Simulation summary

Si(100)-(2×1) with two Cl atoms per dimer, one at each end, C atom (in C4H10AlO; bonded to 3 H and C; one of 2 alike) of reacted AlMe2(OiPr) (split into C4H10AlClO (with Cl from the slab, with no bond to the surface) and CH3 (on Si)), θ = 0.85 nm⁻² by r²SCAN on r²SCAN+rVV10 geometries (remark: other products may be lower) -> ground-state q_Bader(C) -0.02 e, net Bader charge of the core-ionized carbon atom, core-hole charge included -1.12 e, increase in the adsorbate's Bader electron population with the core hole (an overestimate of the charge transfer) 0.09
Ru(0001) with one hcp-bound O atom per four top-layer Ru atoms (2×2 periodicity), C atom (bonded to 2 H and 2 C) of intact adsorbed Si(nPr)Cl3, θ = 0.99 nm⁻² by r²SCAN on r²SCAN+rVV10 geometries (remark: at best metastable, as a reacted form is lower) -> ground-state q_Bader(C) 0.07 e, net Bader charge of the core-ionized carbon atom, core-hole charge included -1.07 e, increase in the adsorbate's Bader electron population with the core hole (an overestimate of the charge transfer) 0.30
hydroxylated monoclinic HfO2(-111) surface (2.3 terminal OH/nm², 2.3 bridging OH/nm²), C atom (in C4H10Al; bonded to 2 H, C and Al; C-C 1.54 Å, C-Al 1.97 Å) of the adsorbed product of the step O-H* + AlEt3 → O-AlEt2* + C2H6, θ = 0.76 nm⁻² by r²SCAN on r²SCAN+rVV10 geometries (remark: the product may have lower forms) -> ground-state q_Bader(C) -0.61 e, net Bader charge of the core-ionized carbon atom, core-hole charge included -1.31 e, increase in the adsorbate's Bader electron population with the core hole (an overestimate of the charge transfer) 0.10
amorphous SiO2 with 4.1 Si-CH3 groups/nm², C atom (in C11H20O2; bonded to 2 C and O) of reacted 2,2,6,6-tetramethyl-3,5-heptanedione (enol) (turned into C12H23O2 (with CH3 from the slab, on Si)), θ = 0.34 nm⁻² by r²SCAN on r²SCAN+rVV10 geometries (remark: one small patch, and a learned potential made the glass; other products may be lower) -> ground-state q_Bader(C) 0.47 e, net Bader charge of the core-ionized carbon atom, core-hole charge included -0.61 e, increase in the adsorbate's Bader electron population with the core hole (an overestimate of the charge transfer) 0.17
NiSi(010) (clean surface, Pnma indexing, b = shortest axis), C atom (bonded to 3 H and Ga; one of 2 alike) of intact adsorbed GaMe3, θ = 0.89 nm⁻² by r²SCAN on r²SCAN+rVV10 geometries (remark: the thin slab distorts; the surface is metastable, as it has a lower form; at best metastable, as a reacted form is lower) -> ground-state q_Bader(C) -0.43 e, net Bader charge of the core-ionized carbon atom, core-hole charge included -1.22 e, increase in the adsorbate's Bader electron population with the core hole (an overestimate of the charge transfer) 0.46, highest minus lowest initial-state C 1s core-level shift (CLS) among like atoms 0.17 eV
TiN(111) slab capped by a complete O plane in place of the next N plane, with one O–H bond per three capping O atoms, C atom (in C7H18NSi, which has no bond to the surface; bonded to 3 H and Si; C-Si 1.85 Å; one of 2 alike) of reacted trimethyl(pyrrolidino)silane (turned into C7H18NSi (with H from the slab, with no bond to the surface)), θ = 1.08 nm⁻² by r²SCAN on r²SCAN+rVV10 geometries (remark: an idealized termination; other products may be lower; the hole is probably overscreened in this small cell; a charge-transfer final state, so the main line may lie higher) -> net Bader charge of the core-ionized carbon atom, core-hole charge included -1.53 e, increase in the adsorbate's Bader electron population with the core hole (an overestimate of the charge transfer) 0.65
clean amorphous InGaZnO4, C atom (bonded to 3 H and N; one of 6 alike) of intact adsorbed SiH(NMe2)3, θ = 0.86 nm⁻² by r²SCAN on r²SCAN+rVV10 geometries (remark: one small patch, and a learned potential made the glass; at best metastable, as a reacted form is lower; a bond of the surface opens) -> ground-state q_Bader(C) 0.30 e, net Bader charge of the core-ionized carbon atom, core-hole charge included -0.80 e, increase in the adsorbate's Bader electron population with the core hole (an overestimate of the charge transfer) 0.15, highest minus lowest initial-state C 1s core-level shift (CLS) among like atoms 0.69 eV
pristine aluminum (111) substrate, C atom (bonded to O, and to Al of the surface) of intact adsorbed CO, θ = 0.91 nm⁻² by r²SCAN on r²SCAN+rVV10 geometries -> ground-state q_Bader(C) 0.64 e, net Bader charge of the core-ionized carbon atom, core-hole charge included -0.02 e, increase in the adsorbate's Bader electron population with the core hole (an overestimate of the charge transfer) 1.12
gaseous 1-dimethylamino-2-methyl-2-propanol (Hdmamp), C atom (bonded to 2 H, N and C), free molecule by r²SCAN on r²SCAN+rVV10 geometries -> ground-state q_Bader(C) 0.33 e, net Bader charge of the core-ionized carbon atom, core-hole charge included -0.74 e
pristine iridium (111) substrate, C atom (in C2H6NSi; bonded to 3 H and N; one of 2 alike) of reacted SiH3(NMe2) (split into C2H6NSi (on Ir) and 3 × H (on Ir)), θ = 0.98 nm⁻² by r²SCAN on r²SCAN+rVV10 geometries (remark: other products may be lower; the hole is probably overscreened in this small cell; a charge-transfer final state, so the main line may lie higher) -> net Bader charge of the core-ionized carbon atom, core-hole charge included -0.74 e, increase in the adsorbate's Bader electron population with the core hole (an overestimate of the charge transfer) 0.50
amorphous Al2O3 with a surface OH density of 7.2 nm⁻², C atom (bonded to O and 2 C; C-O 1.27 Å, C-C 1.39 to 1.54 Å) of intact adsorbed hexafluoroacetylacetone (enol), θ = 0.90 nm⁻² by r²SCAN on r²SCAN+rVV10 geometries (remark: one small patch, and a learned potential made the glass; the surface is metastable, as it has a lower form) -> ground-state q_Bader(C) 0.77 e
clean (110) surface of RuAl, C atom (bonded to 3 H and Pt, and to 2 Ru of the surface) of intact adsorbed Pt(MeCp)Me3, θ = 1.00 nm⁻² by r²SCAN on r²SCAN+rVV10 geometries (remark: partly dissociated, with a bond stretched by over 18%; at best metastable, as a reacted form is lower) -> ground-state q_Bader(C) -0.33 e, net Bader charge of the core-ionized carbon atom, core-hole charge included -1.08 e, increase in the adsorbate's Bader electron population with the core hole (an overestimate of the charge transfer) 0.71
pristine tungsten (110) substrate, C atom (in C4H4; bonded to H and 2 C, and to W of the surface) of reacted thiophene (split into C4H4 (on W) and S (on W)), θ = 0.88 nm⁻² by r²SCAN on r²SCAN+rVV10 geometries (remark: other products may be lower) -> ground-state q_Bader(C) -0.21 e, net Bader charge of the core-ionized carbon atom, core-hole charge included -1.27 e, increase in the adsorbate's Bader electron population with the core hole (an overestimate of the charge transfer) 0.85
amorphous Si3N4 with 4.3 NH2 and 4.3 NH per nm², C atom (bonded to 2 H and 2 C; one of 2 alike) of intact adsorbed butanal, coverage 0.86 per nm² by r²SCAN on r²SCAN+rVV10 geometries (remark: one small patch, and a learned potential made the glass; the surface is metastable, as it has a lower form; at best metastable, as a reacted form is lower) -> ground-state q_Bader(C) 0.04 e, net Bader charge of the core-ionized carbon atom, core-hole charge included -1.08 e, increase in the adsorbate's Bader electron population with the core hole (an overestimate of the charge transfer) 0.17, highest minus lowest initial-state C 1s core-level shift (CLS) among like atoms 0.07 eV
ZrO2(-111) (monoclinic, hydroxylated, bridging OH at 4.5 nm⁻²), C atom (in C4H9S; bonded to 2 H and 2 C; one of 2 alike) of reacted BuSH (split into C4H9S (on Zr) and H (on O)), θ = 0.75 nm⁻² by r²SCAN on r²SCAN+rVV10 geometries (remark: other products may be lower) -> ground-state q_Bader(C) 0.04 e, net Bader charge of the core-ionized carbon atom, core-hole charge included -1.04 e, increase in the adsorbate's Bader electron population with the core hole (an overestimate of the charge transfer) 0.14
bare, distorted (100) surface of cubic TaN, C atom (bonded to 3 H and Si; one of 4 alike) of intact adsorbed SiMe3(NHSiMe3), θ = 0.65 nm⁻² by r²SCAN on r²SCAN+rVV10 geometries (remark: the thin slab distorts; the surface is metastable, as it has a lower form; at best metastable, as a reacted form is lower; the hole is probably overscreened in this small cell) -> net Bader charge of the core-ionized carbon atom, core-hole charge included -1.45 e, increase in the adsorbate's Bader electron population with the core hole (an overestimate of the charge transfer) 0.59
pristine copper (111) substrate, C atom (in C3H7Cl2Si; bonded to 2 H and 2 C) of reacted Si(nPr)Cl3 (split into C3H7Cl2Si (on Cu) and Cl (on Cu)), θ = 1.14 nm⁻² by r²SCAN on r²SCAN+rVV10 geometries (remark: other products may be lower) -> ground-state q_Bader(C) 0.03 e, net Bader charge of the core-ionized carbon atom, core-hole charge included -1.08 e, increase in the adsorbate's Bader electron population with the core hole (an overestimate of the charge transfer) 0.52
gaseous bis(cyclopentadienyl)dihydridotungsten (WCp2H2), C atom (bonded to H, 2 C and W; one of 10 alike), free molecule by r²SCAN on r²SCAN+rVV10 geometries -> ground-state q_Bader(C) -0.23 e, net Bader charge of the core-ionized carbon atom, core-hole charge included -1.25 e, highest minus lowest initial-state C 1s core-level shift (CLS) among like atoms 0.20 eV
bare hexagonal La2O3(0001), C atom (in C6H18HfN3; bonded to 3 H and N; one of 6 alike) of the adsorbed product of the step Hf(NMe2)4 → Hf(NMe2)3* + NMe2*, coverage 0.83 per nm² by r²SCAN on r²SCAN+rVV10 geometries (remark: the product may have lower forms; a little less sure, as it converged slowly) -> net Bader charge of the core-ionized carbon atom, core-hole charge included -0.74 e, increase in the adsorbate's Bader electron population with the core hole (an overestimate of the charge transfer) 0.18
(110) surface of molybdenum with a 2×1 superstructure of oxygen in threefold hollows at half-monolayer coverage, C atom (in C3H9Si; bonded to 3 H and Si; one of 3 alike) of reacted SiMe3Cl (split into C3H9Si (on O) and Cl (on Mo)), θ = 0.89 nm⁻² by r²SCAN on r²SCAN+rVV10 geometries (remark: other products may be lower) -> ground-state q_Bader(C) -0.78 e, net Bader charge of the core-ionized carbon atom, core-hole charge included -1.44 e, increase in the adsorbate's Bader electron population with the core hole (an overestimate of the charge transfer) 0.25, highest minus lowest initial-state C 1s core-level shift (CLS) among like atoms 0.15 eV
bare NiAl(110), C atom (bonded to 2 H, C and S) of intact adsorbed BuSH, coverage 1.08 per nm² by r²SCAN on r²SCAN+rVV10 geometries -> ground-state q_Bader(C) -0.13 e, net Bader charge of the core-ionized carbon atom, core-hole charge included -1.07 e, increase in the adsorbate's Bader electron population with the core hole (an overestimate of the charge transfer) 0.60
gaseous diisopropylamine (HNiPr2), C atom (bonded to H, N and 2 C; one of 2 alike), free molecule by r²SCAN on r²SCAN+rVV10 geometries -> ground-state q_Bader(C) 0.41 e, net Bader charge of the core-ionized carbon atom, core-hole charge included -0.75 e
bare GaAs(110), C atom (bonded to H and 2 C) of intact adsorbed acetylacetone (enol), coverage 0.74 per nm² by r²SCAN on r²SCAN+rVV10 geometries (remark: less sure, as electrons probably drifted into a level that the hole pulls down) -> net Bader charge of the core-ionized carbon atom, core-hole charge included -1.25 e, increase in the adsorbate's Bader electron population with the core hole (an overestimate of the charge transfer) 0.28
bare C54-TiSi2(001), C atom (in C4F3; bonded to F and C, and to Si and Ti of the surface) of reacted hexafluorobutadiene (split into C4F3 (on Si and Ti) and 3 × F (on Ti)), coverage 0.64 per nm² by r²SCAN on r²SCAN+rVV10 geometries (remark: the thin slab distorts; the surface is metastable, as it has a lower form; other products may be lower) -> ground-state q_Bader(C) -0.19 e, net Bader charge of the core-ionized carbon atom, core-hole charge included -0.78 e, increase in the adsorbate's Bader electron population with the core hole (an overestimate of the charge transfer) 0.94